KCeVO5 [C2/c] | r²SCAN | mean Bader basin volume (K): 19.9 Å³ | mean Bader basin volume (Ce): 16.2 Å³ | mean Bader basin volume (V): 7.7 Å³ | mean Bader basin volume (O): 17.9 Å³
orthorhombic K<sub>2</sub>InMoF<sub>6</sub> [Pmmn] | r2SCAN+U | electron effective mass: 1.40 electron masses